{"compound": "ordered Mg0.375Zn0.625O", "space_group": "P3m1", "method": "HSE03", "calculated lowest direct bandgap [eV]": 2.812}
{"compound": "SrMg2As2", "space_group": "P-3m1", "system": "+4.5% uniaxial strain along [0001]", "method": "B3LYP", "calculated lowest direct bandgap [eV]": 2.608}
{"compound": "Pb3Se5TeZn3", "space_group": "P3m1", "method": "r²SCAN0", "calculated lowest direct bandgap [eV]": 2.444}
{"compound": "As3GaIn5PSb2", "space_group": "P1", "system": "under biaxial strain of -1.2% in the (010) plane", "method": "r²SCAN", "remark": "doubtful: the gap is so narrow that the bands may be crossed or inverted", "calculated lowest direct bandgap [eV]": 0.085}
{"compound": "ordered Mg0.25Zn0.75S0.5Te0.5", "space_group": "R3m", "method": "vdW-DF-cx", "calculated lowest direct bandgap [eV]": 0.455}
{"compound": "Fr4ZnP2", "space_group": "R-3m", "method": "r²SCAN", "calculated lowest direct bandgap [eV]": 0.980}
{"compound": "As2FO4Tl", "space_group": "C2/m", "method": "LDA", "calculated lowest direct bandgap [eV]": 1.299}
{"compound": "MgZnS2", "space_group": "I-42d", "system": "+3% uniaxial strain along [110], other dimensions held", "method": "mBJ", "calculated lowest direct bandgap [eV]": 4.111}